Simulation summary

## YLuBi in P4/nmm, No. 129
PET-OMAD-S (machine-learned potential) results
remark: without LO-TO splitting
highest zone-center phonon frequency: 142 cm⁻¹

## CaMgOS in P6$_3$mc, No. 186
GGA-PBEsol results
remark: without LO-TO splitting
highest zone-center phonon frequency: 660 cm⁻¹

## Mo3Nb in Cmcm
PET-OMat-S (machine-learned potential) results
remark: without LO-TO splitting
highest zone-center phonon frequency: 260 cm⁻¹

## ordered AuCNTe$_{0.5}$Se$_{0.5}$ in P3m1, No. 156
MACE-MPA-0 (machine-learned potential) results
remark: without LO-TO splitting
highest zone-center phonon frequency: 2227 cm⁻¹